Calculated properties

Task: estimate the PBE+D3(BJ) result for W4Se5Te3 (space group P3m1) (-1.5% uniaxial strain along [1-100]).
Answer: average volume per atom 21.1 Å^3/atom

Q: What does r2SCAN give for tetragonal EuRh$_{2}$As$_{2}$ (space group I4/mmm, No. 139) (on the lattice of EuFe2As2)?
A: The calculated bandgap energy is 0.00 eV.

Q: What does PBE give for cubic perovskite CsCaF3 (space group Pm-3m) (+1% biaxial strain in the (001) plane)?
A: The calculated lowest direct bandgap is 6.849 eV.

Task: estimate the RPBE result for La3TiAl2O9 (space group P4/mmm).
Answer: magnetic moment 0.05 Bohr magnetons per atom